compound  symmetry  case  functional  remark  result
one In atom on free-standing pristine monolayer 1T-HfSe2  -  -  r2SCAN+rVV10  this method missed its lab check; may not be converged  energy at the penetration transition state, referenced to the free atom 2.55 eV; transition-state energy of through-layer migration, bulk indium as reference 5.19 eV
vacancy of Sn in unsupported monolayer SnS in the puckered phase  -  -  DFT-HSE06  -  maximum stable charge state 2 e; lower limit of the stable charge-state range -2 e
HiPr-amd adsorbed on Al/Co-terminated CoAl(110)  -  HiPr-amd: N,N'-diisopropylacetamidine  rev-vdW-DF2  this method missed its lab check on binding energies; the program warned about an electronic state  ΔG of adsorption at 200 °C and a pressure of 10 Pa, harmonic adsorbate model -0.03 eV; ΔG of adsorption at 300 °C and a pressure of 10 Pa, harmonic adsorbate model 0.31 eV; ΔG of adsorption at 400 °C and a pressure of 10 Pa, harmonic adsorbate model 0.65 eV
HexSH adsorbed on bare RuO2(110)  -  coverage 0.85 per nm², intact  rev-vdW-DF2  at best metastable, as a reacted form is lower in r2SCAN+rVV10  shortest S-Ru bond length between adsorbate and surface 2.42 Å
ZrCp(NMe2)3 adsorbed on TiN(111), with a full layer of O in the places of the next N  -  0.68 intact molecules per nm²  r2SCAN+rVV10  an idealized termination; a bond of the surface opens  net charge of the adsorbed species by Bader partitioning 0.31 e; ΔΦ -2.20 eV
reaction Rh(Me-amd)* → Rh* + Me-amd* on Rh(111)  -  Me-amd: N,N'-dimethylacetamidinate  rev-vdW-DF2  the saddle has no imaginary mode on a rigid slab  transition-state Rh–N bond length for the bond being broken 2.93 Å; q_Bader(ads) at the TS -0.26 e; zero-point energy correction to the forward activation energy -0.02 eV
gas-phase ion-pair formation e⁻ + SnMe3(GeH3) → SnMe3⁺ + GeH3⁻ + e⁻  -  -  r2SCAN-D4//ωB97X-D3(BJ)  not checked against measurements  E_th (thermochemical, 0 K) 7.46 eV
greenockite (cadmium(II) sulfide)  -  W incorporated on the Cd sublattice  DFT-HSE06  -  shortest W–S bond length, q = +3 2.25 Å; tungsten displacement from the lattice site in the +3 charge state 0.02 Å; shortest W–S bond length, q = +2 2.32 Å; tungsten displacement from the lattice site in the +2 charge state 0.02 Å; shortest W–S bond length, q = +1 2.37 Å; tungsten displacement from the lattice site in the +1 charge state 0.12 Å
AlN (aluminium nitride)  -  Ge incorporated on the N sublattice, charge +1, spin 1, about Cs symmetry, nucleus: Al with 3 N at 1.84 to 1.87 Å and 1 Ge at 2.32 Å, 2.32 Å from the atom with the most spin, mean of 2 alike  DD-PBE0 on HSE06 geometries  the isotropic part lacks core polarization  a_iso(²⁷Al) 31.5 MHz; b(²⁷Al) = (A_∥ − A_iso)/2 8.37 MHz
Cu2ZrIn  Fm-3m  r2SCAN structure  LAK  -  average Fermi velocity 7.37 ×10⁵ m/s
amorphous InGaZnO4 of low density (4.75 g/cm³)  -  Zn atom (bonded to 4 O; to 3 O without the defect; 3.18 Å from the defect) at an O vacancy holding one H (charge +1; as H on metal; the missing O was bonded to 1 In and 2 Ga; nearest metals In at 2.0 Å, Ga at 2.7 Å, Ga at 2.9 Å, Zn at 3.2 Å and Zn at 3.3 Å)  LAK on r2SCAN geometries  such values missed their lab check; a learned potential made the glass; includes a lasting rearrangement of the glass  ⁶⁷Zn quadrupolar coupling constant C_Q 32.8 MHz
Pt (platinum)  Fm-3m, cubic  coherent twin boundary on (111), 2% in-plane biaxial compression  RPBE on r2SCAN geometries  not checked against measurements  fault energy per unit area 99.7 mJ/m²
amorphous mixed oxide of indium, gallium and zinc in the atomic proportions 4:1:1  -  In atom (with a share of the trapped electrons; neighbours O at 2.13, 2.20, 2.21 and 2.40 Å; nearest metal Ga at 2.66 Å; 1.93 Å from the defect) at an O vacancy (charge 0; the missing O was bonded to 1 In and 2 Ga; nearest metals Ga at 1.4 Å, In at 1.9 Å, Ga at 2.0 Å, In at 3.5 Å and In at 3.6 Å)  LAK on r2SCAN geometries  such values missed their lab check, which had only other elements; a learned potential made the glass  C_Q (e²qQ/h) of ¹¹⁵In -183 MHz; quadrupole asymmetry parameter η 0.61
Zr-doped wurtzite AlN with Zr on 6.25% of cation sites and charge-compensating vacancies on 2.08% of cation sites  -  (0001) film, equibiaxial strain +3%, one SQS realization, cell contents Al44Zr3N48  DFT-PBEsol  not checked against measurements  static dielectric tensor component ε_11 = ε_22 at constant strain (3 ∥ c) 9.43; clamped static relative permittivity along the c axis 13.65
dissociative electron attachment to gas-phase VO(NH2)3 forming NH2⁻ and VO(NH2)2  -  -  ωB97M-V//ωB97X-D3(BJ)  not checked against measurements; unsure, as CCSD(T) disagrees  E_th (thermochemical, 0 K) 2.24 eV
initially clean m-HfO2(-111) after O → 2 Br exchange at 5.3 O sites per nm²  -  reaction O(surface) + Br2(g) → 2 Br(surface) + 1/2 O2(g), A = 1.31 nm² per surface cell  rev-vdW-DF2//r2SCAN+rVV10  not checked against measurements; a rebuilt layer, which a real surface needn't reach  mean reaction energy between zero coverage and this coverage 0.77 eV
Si0.5Ge0.5(100)-(2×1), with one H on each dimer atom  -  etch step (*Si)SiF3 + HF(g) → *SiH + SiF4(g) (HF breaking the last Si-Si back bond; once the site has reacted with 2 HF), at the Si that starts bonded to F at 1.58, F at 1.59, F at 1.59 and Si at 2.33 Å, whose 2.33 Å bond breaks, 1.22 nm² cell  r2SCAN+rVV10  not checked against measurements; may include the relief of strain in an etched pit; one random arrangement of the alloy  energy of reaction for infinitely separated reactants and products -1.43 eV; reaction energy from separated reactants to adsorbed products -1.73 eV; desorption energy of the gas-phase product 0.30 eV
the reaction MoOBr* → MoO* + Br* on Mo(111)  -  -  rev-vdW-DF2  this method missed its lab check  forward activation barrier from the adsorbed reactant 0.38 eV
SrCu2As2  I4/mmm, tetragonal  r2SCAN lattice parameters and atomic positions  LAK  -  specific Sharvin conductance, (001) plane 0.324 ×10¹⁵ S/m²; specific Sharvin conductance, (100) plane 0.392 ×10¹⁵ S/m²; specific Sharvin conductance, (110) plane 0.391 ×10¹⁵ S/m²; specific Sharvin conductance, (101) plane 0.380 ×10¹⁵ S/m²; specific Sharvin conductance, (111) plane 0.388 ×10¹⁵ S/m²
amorphous gallium zinc oxide (2:1 Ga:Zn) with one O replaced by N  -  on a host O site, original nearest neighbours Ga (1.84 Å), Ga (1.88 Å) and Zn (1.96 Å)  DD-PBE0  a learned potential made the glass; not checked against measurements, and a related check on crystals missed; one site in one model  energy of reaction of ½N2 with the oxygen vacancy of charge 0 to give a filled site of charge -1 (Fermi level at the bottom of the conduction band, negative if energetically favourable) -1.31 eV; energy of reaction of ½N2 with the oxygen vacancy of charge +2 to give a filled site of charge -1 (Fermi level at the bottom of the conduction band, negative if energetically favourable) -3.60 eV
otherwise H-terminated Si(110)  -  reaction SiH2Cl* + H* → SiH2* + HCl(g) (elimination from an adsorbed fragment; the group's Cl leaves with the other site's H, and its Si atom bonds to that site) at two bonded surface atoms (Si-SiH2Cl and Si-H), lateral cell area of 1.25 nm²  transition-state theory on RPBE//r2SCAN+rVV10  not checked against measurements; a lower path may exist  common logarithm of the reaction rate constant over the barrier (s⁻¹) at T = 400 °C -6.1; common logarithm of the reaction rate constant over the barrier (s⁻¹) at T = 600 °C -1.6; common logarithm of the reaction rate constant over the barrier (s⁻¹) at T = 800 °C 1.2; common logarithm of the reaction rate constant over the barrier (s⁻¹) at T = 1000 °C 3.1
AlMe adsorbed on hydroxylated α-Al2O3(0001), with 15.3 bridging OH per nm²  -  0.73 intact molecules per nm²  RPBE-D3//r2SCAN+rVV10  not checked against measurements; at best metastable, as a reacted form is lower in r2SCAN+rVV10; a bond of the surface opens  adsorption energy (negative if bound) -0.72 eV
Ir(111)-(2×2) with 0.25 ML of O in fcc sites  -  O atom (bonded to 2 O) of intact adsorbed O3, adsorption density 0.98 nm⁻²  r2SCAN on r2SCAN+rVV10 geometries  at best metastable, as a reacted form is lower  ground-state QTAIM charge of O 0.03 e; Bader charge of O with the core hole (hole charge included) -0.01 e; number of electrons gained by the adsorbate on core-hole formation from Bader analysis, which overestimates the charge transfer 0.88
gas-phase dissociative electron attachment e⁻ + BHEt2 → BHEt⁻ + C2H5  -  -  r2SCAN-D4//ωB97X-D3(BJ)  not checked against measurements; a ground state's spin is unsure  E_th (thermochemical, 0 K) 3.96 eV